r2SCAN+rVV10 run on β-phase Si₃N₄ (0001) surface with areal densities of 6.0 NH₂/nm² and 6.0 NH/nm², band of the bend of NH bonded to two Si (the 2nd highest in wavenumber of 3 such; one mode per cell) at the reacting site after the step N-H* + SiMe2(NMe2)2 → N-SiMe2(NMe2)* + HNMe2, 1.5 nm² cell (remark: such values missed their lab check in r2SCAN+rVV10; the product may have lower forms) finished: vibrational frequency in the harmonic approximation = 1214 cm^-1, harmonic vibrational frequency upon H-to-D isotopic substitution = 1011 cm^-1
rev-vdW-DF2 run on amorphous SiO2 with 4.1 OH per nm², band of the bend of OH bonded to Si (mixed with the Si-O stretch of OH bonded to Si; the 3rd highest in wavenumber of 4 such; 2 modes per cell), 1.5 nm² cell (remark: such values missed their lab check in r2SCAN+rVV10; one small patch, and a learned potential made the glass) finished: intensity-weighted mean harmonic frequency = 971 cm^-1
RPBE at r2SCAN's lattice run on diamond cubic silicon, substitutional Ga atom complexed with a substitutional N atom (GaSi–NSi), charge 0, C3v symmetry, local vibrational mode: the only one, 2-fold degenerate finished: harmonic frequency calculated in the 64-atom host supercell with one k-point = 566 cm^-1
rev-vdW-DF2 run on hydroxylated m-HfO₂(1̄11) with 2.3 terminal and 2.3 bridging OH groups per nm², band of the antisymmetric Mo-C stretch of C bonded to Mo and O (mixed with the skeletal bend at Hf bonded to seven O; the higher in wavenumber of 2 such; 2 modes per cell) at the reacting site after the step Mo(CO)6 → Mo(CO)5* + CO, 1.3 nm² cell (remark: such values missed their lab check in r2SCAN+rVV10; the product may have lower forms) finished: intensity-weighted mean harmonic frequency = 439 cm^-1